Calculated properties

| compound | case | theory | remark | transition-state energy relative to the gas-phase reactant [eV] |
|---|---|---|---|---|
| bond scission N2H4(a) → NH2NH(a) + H(a) on Mo(110) with an ethylbenzene adlayer of 1.1 molecules/nm² | 1.75 nm² cell, PhEt: ethylbenzene | rev-vdW-DF2 | this method missed its lab check on clean surfaces' barriers; any barrier to entering the layer is left out | -1.05 |